DFT results

## a single Cu adatom on two layers of pseudomorphic Ni on Cu(111)
GGA-PBEsol results
remark: the same calculation in r2SCAN+rVV10 missed its lab check on metal adatoms; the added element's arrangement is assumed
ΔE$_{ads}$ from the free atom (negative = exothermic): -3.405 eV

## single Mo adatom on a 1-ML pseudomorphic Nb overlayer on W(110)
GGA-PBEsol results
remark: the same calculation in r2SCAN+rVV10 missed its lab check on metal adatoms; the added element's arrangement is assumed
ΔE$_{ads}$ from the free atom (negative = exothermic): -5.015 eV